We ran PBEsol on ordered AlP0.4As0.2Sb0.4 [R3m, rhombohedral] and found that its Θ_D (elastic) is 364.0 K.
When the (101) facet of PtTe [P4_2/mmc, tetragonal] (13.6 Å film) is calculated with PET-OMAD-S (machine-learned potential), the surface energy γ is 0.62 J/m2.
When MgAgInSe2S [Cm, monoclinic] is calculated with N12, the average volume per atom is 25.7 Å^3/atom.
When a (10-10)-oriented slab of Mn3Sn (about 9 Å thick) is calculated with BEEF-vdW, the magnetic moment per atom is 1.25 μB per atom.
When Y6Ni6AlGa2 [Immm, orthorhombic] is calculated with PET-OMat-S (machine-learned potential), the isotropic shear modulus μ (Hill approximation) is 31.87 GPa, the VRH Young's modulus is 85.45 GPa, the ω_max(Γ) of the simulation cell is 303.7 cm⁻¹, the enthalpy of mixing ΔH_mix from the Immm end members Y2Ni2Ga and Y2Ni2Al is -0.214 meV per atom, the Poisson's ratio ν_H in the Hill approximation is 0.341 and the polycrystalline longitudinal elastic wave velocity v_l is 4.599 km/s.
We ran PBEsol on BaRa3F8 [Pm-3m, cubic] and found that its polycrystalline longitudinal elastic wave velocity v_l is 3.703 km/s, its isotropic aggregate V_S is 1.901 km/s and its Θ_D (elastic) is 231.0 K.
We ran r2SCAN+SOC on the (100) facet of ordered Cd0.4Zn0.6S0.4Se0.6 [Imm2, orthorhombic] (4.0 Å film) (remark: doubtful: it includes the strain energy of another functional's geometry) and found that its surface energy γ is 0.34 J/m2.
When ScCo4Au [F-43m, cubic] is calculated with PBEsol, the computed bandgap energy is 0.00 eV.
When YTaN2 [Pnma, orthorhombic] is calculated with PET-MAD-S 1.6 (machine-learned potential), the frequency of the lowest Γ-point optical mode (negative values denote imaginary frequencies) is 99.30 cm⁻¹.
When an Au-for-Ag substitution in IrAg2Zn8 [Immm, orthorhombic] (1 in 8) is calculated with mBEEF (remark: doubtful: it includes the strain energy of another functional's geometry), the substitution energy is -0.79 eV.
When the (11-20) facet of Sc5C [R-3m, rhombohedral] (8.1 Å film) is calculated with HSE06, the N(E) within ~0.2 eV of E_F is 0.798 states/eV per atom.
When the (110) facet of V2In [I4/mmm, tetragonal] (6.7 Å film) is calculated with r2SCAN, the mean distance to the closest neighbouring atom is 2.495 Å, the vertical distance between the film's topmost and bottommost nuclei is 5.031 Å and the separation of the closest pair of atoms is 2.329 Å.
When the (110) surface of Pb5STe4 [C2/m] (8.5 Å film) is calculated with GAM, the electron affinity (EA) is 3.56 eV.
We ran PBEsol on Ni3Ag3Sn2 [R-3m, rhombohedral] and found that its ΔE_f is -0.03 eV per atom.
We ran PET-OMat-S (machine-learned potential) on Ca3RhCu [Pmmn] (remark: without LO-TO splitting) and found that its ω_max(Γ) is 218 cm⁻¹.
When the (100) facet of MnFe2Pt [I4/mmm, tetragonal] (5.4 Å film) is calculated with HSE06 (remark: not the ground state), the N(E) within ~0.2 eV of E_F is 0.348 states/eV per atom, the degree of spin polarisation around E_F is -35.55 % and the largest single-site spin moment (m_max) is 4.290 μB.
We ran SevenNet-0 (machine-learned potential) on a F-for-O substitution (site 1 of 3) in calcium selenate [Cmce, orthorhombic] (1 in 16) and found that its substitution energy is -1.03 eV.
We ran r2SCAN on Pb2HgSnTe4 [P2/m] and found that its N(E) within ~0.4 eV of E_F is 0.283 states/eV per atom.
When a neutral C interstitial in ZrV3Mo2N6 [P3m1, trigonal] (48-atom cell) is calculated with r2SCAN+SOC, the N(E) within ~0.4 eV of E_F is 0.476 states/eV per atom.
When a Mn-for-Sc substitution in delafossite ScCuO2 [R-3m, rhombohedral] (1 in 13) is calculated with PBEsol, the substitution energy is 5.34 eV.
When Pb3Sn2SeTe4 [I4/mmm, tetragonal] is calculated with HSE06, the average volume per atom is 32.6 Å^3/atom.
When Ir2Sb2TeS [P21] is calculated with HSE06, the ΔE_f is -0.59 eV per atom.
When a Co-for-Zn substitution in MgZnSn [Cmc2_1, orthorhombic] (1 in 8) is calculated with PBEsol (remark: doubtful: it relaxed to a cell whose proportions differ from the given one's by over 8%), the N(E) within ~0.4 eV of E_F is 0.323 states/eV per atom.
We ran SCAN on ZrGe3O8 [P2, monoclinic] and found that its computed bandgap energy is 3.47 eV.
When MgZnGeO4 [Imma, orthorhombic] is calculated with HSE06, the computed bandgap energy is 3.93 eV.
When an In-for-Au substitution in AuCu2Zn [I4/mmm, tetragonal] (1 in 8) is calculated with r2SCAN (remark: doubtful), the substitution energy is 0.65 eV.
When Co substituting for Pd in PdCuAl2 [Fm-3m] (1 in 8) is calculated with MACE-MPA-0 (machine-learned potential), the substitution energy is 0.70 eV.
We ran r2SCAN+rVV10 on TiNbMnRu [F-43m, cubic] and found that its N(E) within ~0.2 eV of E_F is 0.295 states/eV per atom and its average v_F is 4.580 10⁵ m/s.
When a neutral Ga antisite on the I site (next to 2 Ga, 3 K and 1 Na) in K2NaGaI4 [P2/m, monoclinic] (32-atom cell, from the pure elements) is calculated with PBEsol, the formation energy E_f is 4.35 eV.
We ran HSE06 on Mo2BC [Cmcm] and found that its N(E) within ~0.2 eV of E_F is 0.293 states/eV per atom.
When the (010) facet of ZnAl3 [C2/m, monoclinic] (7.0 Å film) is calculated with PBEsol, the N(E) within ~0.2 eV of E_F is 0.411 states/eV per atom.
We ran TASK on a neutral Mo vacancy (next to 9 Mo and 5 Ta) in TaMo [P4mm] (24-atom cell) and found that its N(E) within ~0.4 eV of E_F is 0.801 states/eV per atom.